Crystal, Symmetry, Case, Method, Remark, Result, measured
Ca2BiF, P4/nmm, temperature: 300, "self-consistent phonons (a learned potential corrected by r²SCAN, on DFT's structure as the potential relaxed it when warm)", -, "lowest static mode wavenumber in the superlattice at room temperature from SCPH using an r2SCAN-corrected machine-learned force field -35 1/cm; static frequency of the softest cell-doubling mode at room temperature (SCPH, r2SCAN-corrected potential) -35 1/cm; static SCPH frequency of the lowest zone-center optical mode at room temperature using an r2SCAN-corrected MLIP 13 1/cm; static frequency of the softest zone-centre optic mode, when that mode is polar, from SCPH at room temperature using an r²SCAN-corrected interatomic potential 13 1/cm; SCPH anharmonicity parameter σ at room temperature with an interatomic potential corrected to the r2SCAN level 0.459; SCPH atomic volume at room temperature using an r2SCAN-corrected potential 26.75 Å^3/atom", -
(105)-oriented Ga5Mn4Ru surface, P4/mmm, -, r2SCAN meta-GGA, -, work function Φ 4.5 eV, -
Mg23Sr6, Fm-3m, -, fully quasi-harmonic phonons in HSE06 (with r²SCAN's k-mesh correction), -, "average linear thermal expansion coefficient at room temperature (HSE06, full QHA) 24.6 ppm/K", -
(100)-oriented Cu2HgSe2SiTe2 surface, Fmm2, -, r2SCAN meta-GGA, -, surface energy γ 0.4 J m⁻², -
double perovskite O6RuSr2Tb, -, -, "r²SCAN with the gap of HSE06, with independent particles", -, film k at 365 nm 0.53; film RI at 365 nm 2.39, -
Na2Ni3O5, P-1, temperature: 300, Boltzmann equation in r²SCAN+U, -, "mean phonon Γ/ω at room temperature (r2SCAN+U BTE) 1.91 %; coherence fraction κC/κL at room temperature (r2SCAN+U, BTE) 8.93 %", -
(100)-oriented Be2MgTe3 surface, Cmc21, -, r2SCAN meta-GGA, -, ionization potential (IP) 6.0 eV, -
SbScSe3, R3m, -, r2SCAN meta-GGA, -, high-frequency dielectric constant 12.13, -
HgMg4S5, R3m, -, r2SCAN meta-GGA, -, volume 23 Å^3/atom, -
TeO3, R-3c, -, HSE06 hybrid DFT, -, high-frequency dielectric constant 4.13; frequency of the lowest-lying optic mode at the zone centre 237 1/cm; top of the phonon spectrum at Γ with the LO–TO correction applied 918 1/cm, -
As2MnS4, C2/m, -, Boltzmann equation in r²SCAN+rVV10, without scattering by spins, "r2SCAN Boltzmann-transport lattice thermal conductivity anisotropy (highest/lowest direction) at room temperature 5.74; lattice thermal conductivity along the least conductive direction at room temperature (BTE, r2SCAN) 0.70 W/m·K; direction-averaged lattice thermal conductivity κL at room temperature from dispersion-corrected r2SCAN 2.15 W/m·K", -
AsInO3, R3m, temperature: 300, Boltzmann equation in the hybrid HSE06, -, "HSE06-BTE ⟨κl⟩ at room temperature 6.99 W/m·K; κL along the lowest-κ direction at room temperature (HSE06, BTE) 5.85 W/m·K; HSE06 Boltzmann-transport lattice thermal conductivity anisotropy (highest/lowest direction) at room temperature 1.29; average phonon linewidth-to-frequency ratio at room temperature from the Boltzmann transport equation with HSE06 3.23 %; coherence fraction κC/κL at room temperature (HSE06, BTE) 1.90 %", -
Ni5Pd4, I4/mmm, -, GGA-PBEsol, -, "average phonon-limited current spin polarization 83 %; largest phonon-limited transport spin polarisation along any direction 83 %; abs(mean current spin polarization), e–ph scattering only 83 %; electrical resistivity due to phonon scattering at room temperature along the least resistive direction 2.50 micro-ohm cm", -
(110)-oriented Au2Mg3 surface, I4/mmm, -, r2SCAN meta-GGA, -, surface energy γ 0.8 J m⁻², -
Hf2Re2W3, I4/mmm, -, r2SCAN meta-GGA, -, enthalpy of formation -0.2 eV atom⁻¹, -
AlB2InO6, R-3, "temperature: 300, mass of: In, mass: 27.0", "Boltzmann equation in r²SCAN, with In's mass set to 27", -, "Tr(κph)/3 at room temperature from the phonon Boltzmann equation at the r2SCAN level, with one atomic species assigned a different mass 29.73 W/m·K; maximum directional κL at room temperature from the r2SCAN phonon Boltzmann transport equation with one element's mass modified 32.18 W/m·K; κ_lat along the lowest-conductivity axis (T = 300 K, BTE, r²SCAN, mass of one atomic species changed) 24.82 W/m·K; ratio of maximum to minimum directional lattice thermal conductivity at room temperature from the Boltzmann transport equation with r2SCAN and an altered atomic mass for one element 1.30; direction-averaged κL at room temperature without isotope scattering (r2SCAN phonon BTE, modified atomic mass for one element) 30.03 W/m·K; average frequency-normalised phonon broadening at room temperature from Boltzmann transport in r2SCAN with a modified mass for one element 0.70 %", -
Cu2BS3, Cmc21, -, r2SCAN meta-GGA, -, volume 15 Å^3/atom, -
Hf3P, P42/n, (001) surface, r2SCAN meta-GGA, -, surface energy γ 2.1 J m⁻², -
Co3Fe2Ge, P-3m1, compare: mixture, LDA against the same mixture relaxed again, -, energy above the competing phase assemblage in the local-density approximation -6 meV/atom, -
BiLiSr, Pnma, -, HSE06 hybrid DFT, -, highest principal lattice thermal conductivity at room temperature from the Peierls–Boltzmann equation with the HSE06 hybrid functional 2.88 W/m·K, -
Hf4N5Zr, I4/m, -, r2SCAN meta-GGA, -, magnetic moment per atom 0.0 μB per atom, -
AlInN2, Pmc21, -, HSE06 hybrid DFT, -, computed VBM–CBM gap 2.6 eV, "Al0.5In0.5N (alloy, wurtzite, P63mc): optical gap 2.56 eV (film, sputtered on sapphire, degenerate n-type 10^20-10^21 cm-3, Burstein-Moss shifted)"
Gd4NaS5, R-3m, -, r2SCAN meta-GGA, -, computed VBM–CBM gap 0.0 eV, -
GeO4Zr, I41/amd, -, "HSE06, on the structure from r²SCAN, of the electrons alone, at long wavelengths", -, HSE06 birefringence 0.094; HSE06 refractive index 1.980, -
CSeY2, P63/mmc, -, HSE06 hybrid DFT, -, computed VBM–CBM gap 0.5 eV, -
O3Sn2, R-3, -, r²SCAN+rVV10, -, "Λ at κ_cum/κL = 0.5 (r2SCAN phonon BTE, 300 K) 186.3 nm; average LTC at room temperature excluding isotope scattering, from r2SCAN Boltzmann transport calculations 19.97 W/m·K; proportion of heat-carrying phonon scattering due to four-phonon interactions in an r2SCAN BTE calculation at room temperature 4.1 %; ΔκL/κL from natural to isotopically pure composition (r2SCAN+vdW, 300 K) 2.5 %", -
sulvanite Cu3NbSe4, -, "bands: hse06, direction: fastest, kelvin: 300, field: 20, length: 50, mass: 1.0", "ensemble Monte Carlo (on r²SCAN's valleys corrected by HSE06, with an input set by hand)", with an input chosen by hand, "maximum electron drift velocity 0.33 10⁷ cm/s; field strength at which the electron drift velocity rises to 90% of its maximum 64 kV/cm; electron drift velocity at 20 kV/cm 0.143 10⁷ cm/s; mean electron energy ⟨E⟩ (F = 20 kV/cm) 0.046 eV; transient electron drift velocity averaged over the initial 50 nm at 20 kV/cm 0.13 10⁷ cm/s; longitudinal electron mobility (∥ E, Monte Carlo) 83 cm²/Vs", -
Li3Mn2Cl8, P2/c, -, r²SCAN+U+rVV10, -, volume 20 Å^3/atom, -
ZrNbSb, I4/mmm, -, "r²SCAN, with independent particles", -, film k at 365 nm 1.91; film RI at 365 nm 2.52, -
O6RbW2, R3m, ISPIN = 1, r2SCAN meta-GGA, -, volume 15 Å^3/atom, -
N3Sc2Ti, I4/mmm, -, r2SCAN meta-GGA, -, "phonon-limited resistivity at room temperature along the most conductive direction (r2SCAN, with any spin-orbit correction) 14.80 micro-ohm cm", -
Cd2Mg2SeTe3, C2, -, r²SCAN+rVV10, -, bulk modulus B0 43 GPa, -